θ-Al2O3 (C2/m), F on O's site, charge 0, spin 1/2, on the O site with 3 Al at a mean 1.79 Å, about Cs symmetry, nucleus: Al with 1 F at 1.81 Å and 5 O at 1.82 to 2.00 Å, 3.51 Å from the atom with the most spin | HSE (remark: this charge is never the stable one) | quadrupole coupling constant C$_Q$(²⁷Al): 4.31 MHz | asymmetry parameter of the electric-field-gradient (EFG) tensor: 0.39 | Voronoi spin population of the atom: 0.009 electrons | s-projected spin magnetization within the atom's PAW sphere: 0.004 electrons | spin-up minus spin-down p occupation in the atom's PAW sphere: 0.004 electrons | d contribution to the site's PAW-sphere spin magnetisation: 0.002 electrons
amorphous HfO2 with 6.7 OH per nm², after replacing 1.7 OH per nm² by F, reaction OH(surface) + 1/2 F2(g) → F(surface) + 1/2 O2(g) + 1/2 H2(g), 1.20 nm² cell | rev-vdW-DF2//r2SCAN+rVV10 (remark: not checked against measurements; one patch of a glass that a learned potential made) | cumulative average reaction energy up to this coverage, starting from zero: -0.88 eV
amorphous Ga-Zn oxide (Ga:Zn = 5:1), O atom (bonded to 3 Ga; 2.48 Å from the defect) at interstitial H (charge -1; as H on metal; nearest metals Ga at 1.7 Å, Ga at 2.0 Å, Ga at 2.5 Å, Zn at 2.9 Å and Ga at 3.1 Å) | r²SCAN (remark: such values missed their lab check; a learned potential made the glass; usually not the lowest form at this charge) | ¹⁷O C_Q: 6.07 MHz | EFG tensor asymmetry: 0.52
gas-phase dissociation Pt(CO)2(SMe2)⁺ → Pt(CO)(SMe2) + CO⁺ | ωB97M-V//ωB97X-D3(BJ) (remark: not checked against measurements) | 0 K dissociation energy: 7.76 eV
clean (0001) surface of ruthenium, C atom (in C14H16Ru; bonded to 2 C and Ru, and to 2 Ru of the surface) of reacted Ru(EtCp)2 (split into C14H16Ru (on Ru) and 2 × H (on Ru)), at a coverage of 0.99/nm² | r2SCAN ΔSCF on r2SCAN+rVV10 geometries (remark: its lab check passed, but had no case like this; other products may be lower) | Fermi-referenced C 1s XPS binding energy calibrated to a single measured peak: 284.26 eV
clean TiN(100), reaction aniline → C6H6N* + H* (by C-H scission, on the surface's metal atoms), cell footprint 1.16 nm², gas pressure set to 10 Pa | transition-state theory on optB88-vdW//r2SCAN+rVV10 (remark: r2SCAN+rVV10 missed its lab check on sticking probabilities; assumes that the H is carried off) | log10 of the site-normalised net rate (s⁻¹) at 150 °C, parallel reactions not considered: -4.1 | log10 of the site-normalised net rate (s⁻¹) at 250 °C, parallel reactions not considered: -2.5 | log10 of the site-normalised net rate (s⁻¹) at 350 °C, parallel reactions not considered: -2.2 | log10 of the site-normalised net rate (s⁻¹) at 450 °C, parallel reactions not considered: -2.0
a-InGaZnO$_4$ cooled at a rate of 270 × 10¹² K/s, Ga atom (bonded to 5 O; 2.47 Å from the defect) at interstitial H (charge -1; as a hydroxyl; nearest metals Ga at 2.5 Å, Ga at 2.6 Å, Zn at 2.6 Å, Ga at 2.8 Å and Zn at 2.9 Å) | r²SCAN (remark: such values missed their lab check; a learned potential made the glass; it may ionize in a larger cell; metals trap two of the electrons, and in HSE06 such forms are almost never as stable as charge +1) | gallium-71 quadrupolar coupling C_Q: -15.5 MHz | EFG tensor asymmetry: 0.41
hydroxylated (101) face of α-cristobalite SiO$_2$ with 4.9 OH nm⁻² present as single silanols, band of the rock of CH3 bonded to Si (the 2nd highest in wavenumber of 4 such; one mode per cell) at the reacting site after the step O-H* + SiMe3Cl → O-SiMe2Cl* + CH4, 1.6 nm² surface cell | r2SCAN+rVV10 (remark: such values missed their lab check in r2SCAN+rVV10; the product may have lower forms) | ν̃_harm: 832 cm⁻¹
gas-phase reaction GeBr4 + H2O → GeBr3(OH) + HBr | PBE0-D3(BJ) | imaginary frequency of the transition state (absolute value): 185 cm⁻¹ | O···H separation in the TS structure for the bond undergoing scission: 1.103 Å | Ge···Br separation in the TS structure for the bond undergoing scission: 2.997 Å | Br-H distance of the forming bond at the TS: 1.799 Å | Ge-O distance of the forming bond at the TS: 1.894 Å
adlayer of CH on Al-terminated γ-TiAl(110), supercell area of 1.37 nm² | r2SCAN+rVV10//rev-vdW-DF2 (remark: not checked against measurements; the slab's lower magnetic state isn't used) | integral formation energy per adsorbate at 0.7 nm⁻², CH$_4$(g)/H$_2$(g) references: 0.75 eV | integral formation energy per adsorbate at 2.2 nm⁻², CH$_4$(g)/H$_2$(g) references: 0.74 eV | integral formation energy per adsorbate at 4.4 nm⁻², CH$_4$(g)/H$_2$(g) references: 0.89 eV | integral formation energy per adsorbate at 6.6 nm⁻², CH$_4$(g)/H$_2$(g) references: 1.13 eV
Al$_3$Ti (#139), (103) surface plane, outer planes as cut: Ti/Al/Al/Al at depths of 0.0/0.6/1.1/1.7 Å, axes: 3.8 × 3.8 × 8.6 Å | RPBE//rev-vdW-DF2 (remark: not checked against measurements) | surface formation energy (at mid-range chemical potentials): 2.30 J m-2
one Hf atom filling a single Co vacancy 3.8 Å beneath the Si-terminated (111) facet of CoSi$_2$, Hf displaced from the lattice site after relaxation | BEEF-vdW on rescaled rev-vdW-DF2 geometries (remark: the same calculation in rev-vdW-DF2 missed its lab check on pure metals; the thin clean slab is slightly more stable with its upper planes slid; a host atom moved far off its site) | Hf-on-Co substitutional formation energy E$_{form}$ with chemical potentials from the elemental solids (Co ferromagnetic): 1.88 eV